Computed values

compound, space group, method, remark, energy per atom referenced to the P4/nmm structure [meV per atom]
WS3, P-421m, LDA, doubtful: it includes the strain energy of another functional's geometry, -61.43
FeSe, Fm-3m, LDA, not the ground state; doubtful: it includes the strain energy of another functional's geometry, 466.4